First-principles data

When MoO2Br2 + H2O → MoO(OH)2Br2 (addition, gas phase) is calculated with CCSD(T)//ωB97X-D3(BJ) (remark: not checked against measurements), the enthalpy of reaction at 298 K is 20.2 kJ mol⁻¹.